At the MS1 level, the point defect v_Sn (q = 0) (site 2 of 3) in Mg4Pd2Sn5 in P2/m (33-atom cell) shows a density of states within about 0.4 eV of the Fermi level of 0.357 states/eV per atom.

According to MS-B86bl, the point defect v_Ni (q = 0) (12-fold site) in Ni6BSi2 in P31m (27-atom cell) has a density of states within about 0.4 eV of the Fermi level of 0.462 states/eV per atom.

At the sX-LDA level, Mg5Ni in P-62m shows a density of states within about 0.4 eV of the Fermi level of 0.341 states/eV per atom.

According to DFT (PBEsol), Ca2MnPd9 in P4/mmm has a density of states within about 0.4 eV of the Fermi level of 0.824 states/eV per atom, a spin polarisation near the Fermi level of -0.24 % and a largest spin moment on one atom of 3.864 μB.